DFT results

compound & space group & functional & remark & top zone-centre optical mode [cm⁻¹] \\
\hline
USbS & I4/mmm & MACE-MPA-0 (machine-learned potential) & without LO-TO splitting & 263 \\
Cu3Na2RbP2 & R-3m, #166 & PET-OMAD-S (machine-learned potential) & without LO-TO splitting & 382 \\